Calculated properties

compound & space group & theory & remark & top zone-centre optical mode [1/cm] \\
\hline
LuGeS & P4/nmm, no. 129 & PET-MAD-S 1.6 (machine-learned potential) & without LO-TO splitting & 271 \\
CsRbCd$_{2}$As$_{2}$ & P4mm, no. 99 & PBEsol & without LO-TO splitting & 170 \\
Sc2SbO2 & I4/mmm & MACE-MPA-0 (machine-learned potential) & without LO-TO splitting & 574 \\
Ba$_{4}$AsBiO & I4mm, no. 107 & r2SCAN & without LO-TO splitting & 270 \\